First-principles data

r2SCAN run on BaCr5S8 (C2/m) finished: 5p orbital population per Ba atom (occupied states) = 6.0, mean energy of the filled barium 5p states measured from the Fermi level = -14.52 eV, 3d orbital population per Cr atom (occupied states) = 4.7, mean energy of the filled chromium 3d states measured from the Fermi level = -3.22 eV, 3p orbital population per S atom (occupied states) = 4.8, mean energy of the filled sulfur 3p states measured from the Fermi level = -4.24 eV
r2SCAN+rVV10 run on cubic double perovskite Cs2AgSbI6 finished: 5p orbital population per Sb atom (occupied states) = 2.5, 5p orbital population per I atom (occupied states) = 5.4, iodine 5p band centre (filled states only, valence band top at zero) = -2.22 eV
r2SCAN run on W5RhIr6 (Immm) finished: 5d orbital population per W atom (occupied states) = 4.9, mean energy of the filled tungsten 5d states measured from the Fermi level = -3.47 eV, 4d orbital population per Rh atom (occupied states) = 8.2, mean energy of the filled rhodium 4d states measured from the Fermi level = -3.36 eV, 5d orbital population per Ir atom (occupied states) = 7.8, mean energy of the filled iridium 5d states measured from the Fermi level = -3.81 eV
r2SCAN+U run on RbFeMo2O8 (P-3m1) finished: 2p orbital population per O atom (occupied states) = 4.8, oxygen 2p band centre (filled states only, valence band top at zero) = -1.86 eV
r2SCAN run on Hf6NiBi2 (P-62m) finished: 5d orbital population per Hf atom (occupied states) = 3.1, mean energy of the filled hafnium 5d states measured from the Fermi level = -1.92 eV, 3d orbital population per Ni atom (occupied states) = 8.7, mean energy of the filled nickel 3d states measured from the Fermi level = -2.70 eV, 6s orbital population per Bi atom (occupied states) = 1.5, mean energy of the filled bismuth 6s states measured from the Fermi level = -12.12 eV
r2SCAN run on AcIrH4 (C2/c) finished: 1s orbital population per H atom (occupied states) = 1.1, hydrogen 1s band centre (filled states only, valence band top at zero) = -3.55 eV
r2SCAN run on Lu3Rh9Sn3Si2 (P-62m) finished: 5d orbital population per Lu atom (occupied states) = 2.0, mean energy of the filled lutetium 5d states measured from the Fermi level = -3.18 eV, 4f orbital population per Lu atom (occupied states) = 14, mean energy of the filled lutetium 4f states measured from the Fermi level = -4.82 eV, 4d orbital population per Rh atom (occupied states) = 8.4, mean energy of the filled rhodium 4d states measured from the Fermi level = -2.90 eV
r2SCAN+rVV10 run on C13H17BrCl2N2OPtS (P-1) finished: 2p orbital population per N atom (occupied states) = 3.0, nitrogen 2p band centre (filled states only, valence band top at zero) = -5.63 eV, 1s orbital population per H atom (occupied states) = 0.6, hydrogen 1s band centre (filled states only, valence band top at zero) = -5.64 eV, 5d orbital population per Pt atom (occupied states) = 8.6, platinum 5d band centre (filled states only, valence band top at zero) = -2.03 eV
r2SCAN+rVV10 run on C7H7N3 (Pca21) finished: 2p orbital population per C atom (occupied states) = 2.7, carbon 2p band centre (filled states only, valence band top at zero) = -5.73 eV, 1s orbital population per H atom (occupied states) = 0.6, hydrogen 1s band centre (filled states only, valence band top at zero) = -7.31 eV, 2p orbital population per N atom (occupied states) = 3.9, nitrogen 2p band centre (filled states only, valence band top at zero) = -5.42 eV
r2SCAN+rVV10 run on CoAuTe4 (P2/m) finished: 3d orbital population per Co atom (occupied states) = 7.9, mean energy of the filled cobalt 3d states measured from the Fermi level = -2.00 eV, 5d orbital population per Au atom (occupied states) = 9.5, mean energy of the filled gold 5d states measured from the Fermi level = -5.23 eV, 5s orbital population per Te atom (occupied states) = 1.9, mean energy of the filled tellurium 5s states measured from the Fermi level = -11.80 eV
r2SCAN run on Y3NiGa3Sn2 (P-62m) finished: 4p orbital population per Ga atom (occupied states) = 2.2, mean energy of the filled gallium 4p states measured from the Fermi level = -3.43 eV, 5s orbital population per Sn atom (occupied states) = 1.3, mean energy of the filled tin 5s states measured from the Fermi level = -7.85 eV, 5p orbital population per Sn atom (occupied states) = 2.9, mean energy of the filled tin 5p states measured from the Fermi level = -2.69 eV
r2SCAN+rVV10 run on C13H8ClNO4 (Cc) finished: 2p orbital population per N atom (occupied states) = 1.8, nitrogen 2p band centre (filled states only, valence band top at zero) = -7.74 eV, 3p orbital population per Cl atom (occupied states) = 5.0, chlorine 3p band centre (filled states only, valence band top at zero) = -2.86 eV